PET-MAD-S 1.6 (machine-learned potential) gives monoclinic WO3 (P21/c, no. 14) ([100], [010] shear strain component = +5.4%) a strain-induced change in total energy of 5.285 meV/atom and a shear stress τ of 2.480 GPa.
PET-OMat-S (machine-learned potential) gives FePtNi6 (P4/mmm, no. 123) ([100], [001] shear strain component = +3.38%) a strain-induced change in total energy of 4.979 meV/atom and a shear stress τ of 4.094 GPa.
PBEsol gives BC2N (P2221) (-2.4% biaxial strain in the (010) plane, other dimensions held) a strain-induced change in total energy of 23.19 meV/atom and an average in-plane stress (tensile positive) of -27.31 GPa.
SevenNet-0 (machine-learned potential) gives Co5Cu (P-6m2, no. 187) (under biaxial strain of +1.5% in the (0001) plane) a strain-induced change in total energy of 6.435 meV/atom and an average in-plane stress (tensile positive) of 6.215 GPa.
Tersoff (force field) gives orthorhombic tridymite (SiO2) (C2221) (-0.75% uniaxial strain along [100]) a strain-induced change in total energy of 0.193 meV/atom and a uniaxial stress σ (positive in tension) of -0.533 GPa.
optB88-vdW gives MgSnO3 (R3m) (+1% biaxial strain in the (0001) plane) a strain-induced change in total energy of 2.799 meV/atom and an average in-plane stress (tensile positive) of 3.166 GPa.
MEAM (force field) predicts that Mn2Co3Ni3 (P-4m2, no. 115) (+2% [001] uniaxial strain, lateral dimensions fixed) has a strain-induced change in total energy of 3.394 meV/atom and a uniaxial stress σ (positive in tension) of 4.751 GPa.
MACE-MPA-0 (machine-learned potential) predicts that MgAl3 (Cmmm) (+1.5% biaxial strain in the (001) plane) has a strain-induced change in total energy of 2.790 meV/atom and an average in-plane stress (tensile positive) of 1.641 GPa.
PBE gives ZnSnO3 (R3c, no. 161) (under biaxial strain of +2% in the (0001) plane) a strain-induced change in total energy of 8.872 meV/atom and an average in-plane stress (tensile positive) of 6.149 GPa.
GFN1-xTB (tight binding) predicts that In2Al3P5 (Imm2, no. 44) (+2% biaxial (100) strain at constant perpendicular cell length) has a strain-induced change in total energy of 9.151 meV/atom and an average in-plane stress (tensile positive) of 3.015 GPa.
PET-MAD-S 1.6 (machine-learned potential) predicts that Ge4Si (Imma, no. 74) (under biaxial strain of -1.5% in the (010) plane) has a strain-induced change in total energy of 4.620 meV/atom and an average in-plane stress (tensile positive) of -2.217 GPa.
r2SCAN gives Au2Pb (Fd-3m, no. 227) (under biaxial strain of +1% in the (001) plane) a strain-induced change in total energy of 1.478 meV/atom and an average in-plane stress (tensile positive) of 0.930 GPa.
PBE gives In2GaAlAs4 (Pm, no. 6) (under biaxial strain of -1% in the (001) plane) a strain-induced change in total energy of 1.962 meV/atom and an average in-plane stress (tensile positive) of -1.118 GPa.
PET-MAD-S 1.6 (machine-learned potential) gives cassiterite (SnO2) ([100], [001] shear strain component = +1.2%) a strain-induced change in total energy of 0.528 meV/atom and a shear stress τ of 1.174 GPa.
PET-OMat-S (machine-learned potential) gives Al5InSb6 (P31m, no. 157) (under biaxial strain of +2% in the (0001) plane) a strain-induced change in total energy of 7.655 meV/atom and an average in-plane stress (tensile positive) of 1.931 GPa.
MACE-MPA-0 (machine-learned potential) predicts that Fe5CoNi2B8 (Pm, no. 6) (uniaxial [100] strain of +1%) has a strain-induced change in total energy of 0.469 meV/atom and a uniaxial stress σ (positive in tension) of 1.905 GPa.
GFN1-xTB (tight binding) gives InGaP2 (P3m1) (-4.5% biaxial strain in the (0001) plane, other dimensions held) a strain-induced change in total energy of 55.53 meV/atom and an average in-plane stress (tensile positive) of -9.071 GPa.
LDA gives BaSrZrSnO6 (F-43m, no. 216) (under biaxial strain of -2% in the (001) plane) a strain-induced change in total energy of 13.84 meV/atom and an average in-plane stress (tensile positive) of -8.322 GPa.
r2SCAN+D3(BJ)-ATM predicts that TiSiC2 (R3m, no. 160) (+1.6% [0001] uniaxial strain, lateral dimensions fixed) has a strain-induced change in total energy of 3.573 meV/atom and a uniaxial stress σ (positive in tension) of 6.084 GPa.
PBE gives Y3TlZnP4 (P-43m, no. 215) (under biaxial strain of +1.6% in the (001) plane) a strain-induced change in total energy of 2.877 meV/atom and an average in-plane stress (tensile positive) of 0.945 GPa.
LDA gives 1T-HfSe2 (uniaxial [11-20] strain of -1.6%) a strain-induced change in total energy of 2.319 meV/atom and a uniaxial stress σ (positive in tension) of -1.845 GPa.
RPBE+D3 gives InGaSeTe (R3m, no. 160) (under biaxial strain of -1.2% in the (0001) plane) a strain-induced change in total energy of 2.380 meV/atom and an average in-plane stress (tensile positive) of -0.976 GPa.
PBEsol gives LiCuZr4Sb6 (I-42m, no. 121) (-3% [110] uniaxial strain, lateral dimensions fixed) (remark: doubtful) a strain-induced change in total energy of 8.259 meV/atom.
Stillinger-Weber (force field) predicts that Cd2HgTe3 (I-4m2, no. 119) (under biaxial strain of -0.8% in the (001) plane) has a strain-induced change in total energy of 0.795 meV/atom and an average in-plane stress (tensile positive) of -0.475 GPa.